Simulation summary

Within rSCAN, HfSiC2 (P3m1) is found to have a conduction-band effective mass of 0.78 m_0.
manganese(IV) oxide (MnO2) (P42nm) (under 12 GPa pressure) was studied in r2SCAN, where its conduction-band effective mass equals 1.22 m_0.
Within PBEsol, InGa2Al2N5 (R3m) (ε_biax = -2.4% in the (11-20) plane) is found to have a conduction-band effective mass of 0.20 m_0.
Within PBEsol, lithium metaborate (LiBO2) (P21/c) is found to have a conduction-band effective mass of 0.63 m_0.
GeBi2Sb2Te7 (P-3m1) was studied in LDA (VWN) (remark: doubtful: the gap is so narrow that the bands may be inverted), where its conduction-band effective mass equals 0.10 m_0.
aluminum orthoniobate (AlNbO4) (P-4m2) (under 10 GPa pressure) was studied in PBE (remark: doubtful), where its conduction-band effective mass equals 0.72 m_0.
Ga2Al4As3Sb3 (Cm) (ε_biax = -0.75% in the (100) plane) was studied in PBEsol, where its conduction-band effective mass equals 0.07 m_0.
La2AlLuO6 (Pm) was studied in PBE, where its conduction-band effective mass equals 0.53 m_0.
Within rev-vdW-DF2, PbSnSSe (Amm2) (uniaxial ε_[100] = -3%, ε_⊥ = 0) is found to have a conduction-band effective mass of 0.20 m_0.
Within PBE+D3(BJ), V2Mo2O11 (R-3m) is found to have a conduction-band effective mass of 0.65 m_0.
Pb3ZrTi2O9 (P4mm) was studied in PBEsol, where its conduction-band effective mass equals 0.80 m_0.
CdMnSSe (Cm) was studied in PBE, where its conduction-band effective mass equals 0.07 m_0.
Within revPBE, KCO2 (Pbam) is found to have a conduction-band effective mass of 1.66 m_0.
Within PBE, Zn3P2O8 (C2/c) (+2.4% [010] uniaxial strain) is found to have a conduction-band effective mass of 0.44 m_0.
ruthenium tetraoxide (RuO4) (C2/c) (under 2 GPa pressure) was studied in rev-vdW-DF2, where its conduction-band effective mass equals 2.58 m_0.
Within r2SCAN, β-K2CO3 (C2/c) (+1.5% uniaxial strain along [010], other dimensions held) is found to have a conduction-band effective mass of 0.59 m_0.
SnSi5C6 (P3m1) (-0.8% biaxial strain in the (0001) plane) was studied in PBE+D3, where its conduction-band effective mass equals 0.45 m_0.
ScYAl2O6 (R3) was studied in mBJ (remark: doubtful), where its conduction-band effective mass equals 7.62 m_0.
K2MgO2 (Immm) was studied in PBE, where its conduction-band effective mass equals 0.36 m_0.
Within LAK, hafnium germanate (HfGeO4) (Cmmm) is found to have a conduction-band effective mass of 0.38 m_0.
Zn2SnSiO6 (R3) (ε_biax = +1% in the (11-20) plane) was studied in LDA, where its conduction-band effective mass equals 0.26 m_0.
WMoSe4 (P-6m2) (-1% biaxial strain in the (0001) plane) was studied in GFN1-xTB (tight binding) (remark: doubtful: it relaxed to a cell whose proportions differ from the given one's by over 8%), where its conduction-band effective mass equals 0.72 m_0.
Within PBE+D3(BJ), cubic lanthanum aluminum oxide (Pm-3m) (biaxially strained by +1% in the (001) plane, cell otherwise fixed) is found to have a conduction-band effective mass of 0.57 m_0.
A sheet of Ga4N3Cl3 (+2% uniaxial strain along a shortest lattice vector, other dimensions held) was studied in PBE+D3(BJ), where its conduction-band effective mass equals 0.33 m_0.
Sc2Se3 (Pnma) (+2% biaxial strain in the (100) plane, other dimensions held) was studied in revTPSS, where its conduction-band effective mass equals 0.76 m_0.
Within PBEsol, Ba2TiPbO6 (Amm2) (-1.5% [100] uniaxial strain) is found to have a conduction-band effective mass of 0.79 m_0.
Mg4Se3Te (P3m1) was studied in PBE, where its conduction-band effective mass equals 0.19 m_0.
Within LDA, Rb2AgSb (Cmcm) (biaxially strained by +1.6% in the (100) plane, cell otherwise fixed) is found to have a conduction-band effective mass of 0.20 m_0.
Within rev-vdW-DF2, W3MoO12 (I4mm) (remark: doubtful) is found to have a conduction-band effective mass of 0.24 m_0.
Within PBEsol+D3(BJ), Zn2SnGeO6 (R3) (+3% uniaxial strain along [0001]) is found to have a conduction-band effective mass of 0.19 m_0.
Within PBE+D3(BJ), W3MoS7Se (P3m1) is found to have a conduction-band effective mass of 0.59 m_0.
Within WC, Hf2GeSiO8 (I-4) is found to have a conduction-band effective mass of 1.21 m_0.